Computed values

Sn2Ni9Te [No. 123] | r2SCAN meta-GGA | Bader volume averaged over Ni sites: 11.6 Å3 | Bader volume averaged over Sn sites: 14.9 Å3 | Bader volume averaged over Te sites: 17.5 Å3
Fe2CoB2 [Immm] | r2SCAN meta-GGA | Bader volume averaged over Fe sites: 9.2 Å3 | Bader volume averaged over Co sites: 9.8 Å3 | Bader volume averaged over B sites: 7.7 Å3
Ba2AuAl3 [Fmmm] | r2SCAN meta-GGA | Bader volume averaged over Ba sites: 30.3 Å3 | Bader volume averaged over Au sites: 40.4 Å3 | Bader volume averaged over Al sites: 27.2 Å3
Co8Y3CaP8 [No. 123] | r2SCAN meta-GGA | Bader volume averaged over Ca sites: 11.8 Å3 | Bader volume averaged over Y sites: 13.7 Å3 | Bader volume averaged over Co sites: 11.4 Å3 | Bader volume averaged over P sites: 16.4 Å3